Computed values

Within HSE06@PBE, Ge3Si (space group R3m, No. 160) is found to have a calculated energy gap of 0.93 eV.
A two-dimensional structure of B4C2SeS was studied in HSE06@PBE, where its calculated energy gap equals 1.82 eV.